gas-phase dissociative ionization e⁻ + GeMe2F2 → GeMe2F⁺ + F + 2 e⁻ / B2GP-PLYP-D3(BJ)//ωB97X-D3(BJ) (remark: not checked against measurements) / 0 K thermochemical threshold energy: 12.72 eV
gas-phase dissociative electron attachment e⁻ + 1,3-C4H6 → CH2CHCCH2 + H⁻, parent molecule: 1,3-butadiene / PBE0-D3(BJ)//ωB97X-D3(BJ) (remark: not checked against measurements) / 0 K thermochemical threshold energy: 3.45 eV
the gas-phase dissociative electron attachment e⁻ + GeCl2(NCMe) → GeCl2⁻ + MeCN, NCMe: acetonitrile / B2GP-PLYP-D3(BJ)//ωB97X-D3(BJ) (remark: not checked against measurements) / 0 K thermochemical threshold energy: -0.92 eV
gas-phase dissociative electron attachment e⁻ + SiCpH → SiH⁻ + Cp / CCSD(T)//ωB97X-D3(BJ) (remark: not checked against measurements) / 0 K thermochemical threshold energy: 1.83 eV